SiSiSi adsorbed on the Ru(101̄5) surface
functional: RPBE//rev-vdW-DF2
remark: the same calculation in rev-vdW-DF2 missed its lab check; an adsorbate's atoms are at most weakly bonded to each other; some starts fell apart, so it may be short-lived
reaction energy of formation from gaseous SiH₄ and gaseous H₂: -5.44 eV

a-SiO₂ (4.1 Si-CH₃/nm²), etch step (*O)2Si(CH3)2 + HCl(g) → (*O)SiCl(CH3)2 + *OH (HCl breaking the Si-O back bond), cleavage of the 1.65 Å bond of the Si initially coordinated by O at 1.64 and 1.65 Å and C at 1.84 and 1.85 Å, cell area 1.45 nm²
functional: r2SCAN+rVV10
remark: one patch of a glass that a learned potential made; one site of one small amorphous model
HOMO level of the slab before the etch step (E_vac = 0): -7.25 eV
LUMO level of the slab before the etch step (E_vac = 0): -1.11 eV
change Δp in the outward component of the cell's electric dipole moment from the starting surface to the activated complex: -0.35 e Å

SiO₂ on biaxially strained Si₀.₅Ge₀.₅(001) (in-plane lattice constant of Si), Si dangling bond (backed by two Si and one Ge, a centre of the Pb family) near the interface, 0.9 Å into the Si0.5Ge0.5 from interface 1, total charge +1, reaction: Si-H + H in a bond of the channel → bare Si + H2
functional: r²SCAN
remark: one path at one site in one model; only H's modes are counted, with one too many at the saddle; the same calculation in HSE06 missed its lab check
ZPE correction to E_a,fwd with ordinary hydrogen (protium): -0.064 eV
ZPE correction to E_a,fwd with D in place of H: -0.045 eV
ΔE_ZPE,rev (H): -0.023 eV
zero-point energy correction to the reverse barrier for deuterium: -0.017 eV
reaction-energy shift from zero-point motion for ¹H: -0.040 eV
difference in zero-point energy between products and reactants, with deuterium: -0.029 eV

the gas-phase dissociation OsOCl3⁺ → OsCl3 + O⁺
functional: ωB97M-V//ωB97X-D3(BJ)
remark: not checked against measurements
fragmentation energy at 0 K: 9.27 eV

a free-standing (110) film of 5 cation layers cut from polar orthorhombic (Pmn21) HfO2, indexed on a 3.4 × 5.1 × 3.8 Å cell, at +1.5% biaxial strain, bare
functional: r2SCAN+rVV10
remark: not checked against measurements
CN_eff (cation layer 1 from the surface, two-face average): 5.3
CN_eff (cation layer 2 from the surface, two-face average): 6.75
CN_eff (cation layer 3 from the surface, two-face average): 6.7

reaction HMe-amd* → Me-amd* + H* on Al/Ir-terminated IrAl(110), HMe-amd: N,N'-dimethylacetamidine, Me-amd: N,N'-dimethylacetamidinate
functional: harmonic transition-state theory on rev-vdW-DF2
remark: this method missed its lab check on barriers
base-10 logarithm of the forward reaction rate constant in s⁻¹ at 200 °C: 11.2
base-10 logarithm of the forward reaction rate constant in s⁻¹ at 300 °C: 11.8
base-10 logarithm of the forward reaction rate constant in s⁻¹ at 400 °C: 12.2
log10 of the reverse rate coefficient in s⁻¹ per surface site at 300 °C, for unit coverages of the reacting species: 5.0
log10 of the reaction probability per gas-surface collision at 300 °C: 0.0

CHCHCCCHO adsorbed on the Mo(321) surface
functional: optB88-vdW//rev-vdW-DF2
remark: the same calculation in rev-vdW-DF2 missed its lab check
formation energy w.r.t. CH₄(g) + H₂O(g) + H₂(g): 3.46 eV

amorphous InGaZnO4, Zn atom (bonded to 4 O; to 5 O without the defect; 3.50 Å from the defect) at an O vacancy (charge 0; the missing O was bonded to 1 In, 1 Ga and 2 Zn; nearest metals Ga at 1.5 Å, Zn at 1.7 Å, In at 2.3 Å, Zn at 2.6 Å and Zn at 3.3 Å)
functional: r²SCAN
remark: not checked against measurements; a learned potential made the glass; with the core hole its sign may differ
initial-state Zn 1s core-level binding energy shift relative to the Zn average in the defect-free film: 0.27 eV
defect-induced initial-state shift in the Zn 1s binding energy of the same atom: 0.01 eV